First-principles data

HISS run on tavorite-type LiPVO4F, germanium-for-phosphorus substitution (Ge_P), 1 in every 4 substituted (remark: doubtful) finished: calculated widest DOS gap near the Fermi level EF = 3.351 eV